Computed values

When Cd3Zn3SeTe5 (P3m1) (at 1.5 GPa) is calculated with Stillinger-Weber (force field), the volume is 29.1 Å3/atom.
When Mg$_3$Zn$_3$Se$_5$Te (P3m1) is calculated with LDA, the volume is 24.8 Å3/atom.
When Ga$_2$STe$_2$ (I4$_1$md) is calculated with PBEsol, the volume is 33.6 Å3/atom.
When SnGe (P-3m1) (+0.8% biaxial strain in the (0001) plane) is calculated with SevenNet-0 (machine-learned potential), the volume is 30.3 Å3/atom.
We ran HSE06 on Cd2Zn2STe2Se (Pm) and found that its volume is 28.0 Å3/atom.
When Lu$_2$HfIr$_3$Co$_3$In$_3$ (Imm2) is calculated with HSE06 (remark: not the ground state), the volume is 17.3 Å3/atom.
We ran MACE-MPA-0 (machine-learned potential) on Sr$_2$Fe$_2$OS$_2$H$_2$ (I4/mmm) and found that its volume is 16.9 Å3/atom.
We ran GFN1-xTB (tight binding) on Si$_5$Ge (P2$_1$) and found that its volume is 20.6 Å3/atom.